Calculated properties

Within TPSS, InAl2N2As (P3m1) is found to have a ΔE_f of -0.33 eV/atom. Mn6FePtN2 (P4/mmm) was studied in LAK, where its net magnetization equals 2.30 μ_B/atom.